Calculated properties

[r²SCAN] InGaAsSb (R3m): lowest optical phonon at the zone centre (negative if imaginary) = 42.16 cm⁻¹
[GGA-PBEsol] 4H-ZnS (P63mc): lowest optical phonon at the zone centre (negative if imaginary) = 56.91 cm⁻¹, mean lattice thermal conductivity at 300 K = 33.81 W/(m K), lattice thermal conductivity across the c axis at 300 K = 34.29 W/(m K), lattice thermal conductivity along the c axis at 300 K = 32.85 W/(m K), mean lattice thermal conductivity at 300 K with a single isotope of each element = 38.24 W/(m K); vs lab value: ZnS (phase not stated): thermal conductivity 27 W/(m K) (polycrystal, CVD, multispectral grade); ZnS (wurtzite, P63mc): thermal conductivity 27 W/(m K) (in the basal plane); ZnS (zincblende, F-43m): thermal conductivity 0.264 W/(cm K) (273 K)
[r²SCAN] Sc5Nb2O12 (C2/m), biaxial ε∥ = -0.5%, (100) plane: lowest optical phonon at the zone centre (negative if imaginary) = 101.0 cm⁻¹
[GGA-PBEsol] Mg4LaAl3 (P4/mmm): lowest optical phonon at the zone centre (negative if imaginary) = 86.19 cm⁻¹, resistivity from phonons at 300 K (in the basal plane) = 11.36 μΩ cm, resistivity from phonons at 300 K (along c) = 26.00 μΩ cm, electron-phonon coupling constant λ = 0.237, electrons' mean free path at 300 K = 14.68 nm
[GGA-PBEsol] Mg2CdSe2Te (Cmc21), -1% uniaxial strain along [100]: lowest optical phonon at the zone centre (negative if imaginary) = 37.25 cm⁻¹, mean electronic relative permittivity = 5.860, long-wavelength refractive index (mean over directions) = 2.421
[HSE] Lu2Mn3NiSi4 (C222) (remark: doubtful): lowest optical phonon at the zone centre (negative if imaginary) = 91.53 cm⁻¹
[GGA-PBEsol] InGa3Sb2As2 (R3m): lowest optical phonon at the zone centre (negative if imaginary) = 34.62 cm⁻¹, mean lattice thermal conductivity at 300 K = 13.20 W/(m K), lattice thermal conductivity across the c axis at 300 K = 14.34 W/(m K), mean lattice thermal conductivity at 300 K with a single isotope of each element = 13.35 W/(m K)
[MACE-MPA-0 (machine-learned potential)] MgCdHg2Te4 (Cm): lowest optical phonon at the zone centre (negative if imaginary) = 25.05 cm⁻¹
[r²SCAN] Rh3Cu6InSn2 (C2/m), under +3% shear between [010] and [100]: lowest optical phonon at the zone centre (negative if imaginary) = 71.44 cm⁻¹
[GGA-PBEsol] AlNbO4 (Cmmm), +3% uniaxial strain along [100]: lowest optical phonon at the zone centre (negative if imaginary) = 91.52 cm⁻¹
[HSE] ordered Cd0.75Zn0.25S (I-42m): lowest optical phonon at the zone centre (negative if imaginary) = 63.08 cm⁻¹
[MACE-MPA-0 (machine-learned potential)] ordered Si0.25Ge0.75O2 (P-4): lowest optical phonon at the zone centre (negative if imaginary) = 39.55 cm⁻¹
[MACE-MPA-0 (machine-learned potential)] HfSn3Zr4O2 (Fmmm): lowest optical phonon at the zone centre (negative if imaginary) = -41.55 cm⁻¹
[HSE] Ba2SrCaS4 (P2/m), +2.25% uniaxial strain along [100]: lowest optical phonon at the zone centre (negative if imaginary) = 67.82 cm⁻¹
[HSE] In2AlBN4 (Amm2): lowest optical phonon at the zone centre (negative if imaginary) = -395.5 cm⁻¹
[SevenNet-l3i5 (machine-learned potential)] Al2NP (R3m): lowest optical phonon at the zone centre (negative if imaginary) = 130.5 cm⁻¹
[r²SCAN] Cu2MnSiSe4 (I-42m): lowest optical phonon at the zone centre (negative if imaginary) = 56.50 cm⁻¹
[rVV10] SnTiS2Se2 (P3m1), under 2 GPa pressure: lowest optical phonon at the zone centre (negative if imaginary) = 19.38 cm⁻¹
[GGA-PBEsol] Mo2W5 (R-3m), in the Ta2W5 lattice: lowest optical phonon at the zone centre (negative if imaginary) = 134.8 cm⁻¹
[PET-OMat-S (machine-learned potential)] MgBeSe2 (Cm): lowest optical phonon at the zone centre (negative if imaginary) = 61.78 cm⁻¹
[HISS] BaScGa (P4/nmm): lowest optical phonon at the zone centre (negative if imaginary) = 67.34 cm⁻¹
[GGA-PBEsol] Mo2Cr3Fe (R-3m): lowest optical phonon at the zone centre (negative if imaginary) = 131.0 cm⁻¹
[CHGNet 0.3.0 (machine-learned potential)] FeP (I4_1md): lowest optical phonon at the zone centre (negative if imaginary) = 45.74 cm⁻¹
[r²SCAN] ZnScS2 (R-3m): lowest optical phonon at the zone centre (negative if imaginary) = 82.59 cm⁻¹, resistivity from phonons at 300 K (in the basal plane) = 73.98 μΩ cm, resistivity from phonons at 300 K (along c) = 61.72 μΩ cm, electron-phonon coupling constant λ = 0.542, electrons' mean free path at 300 K = 3.096 nm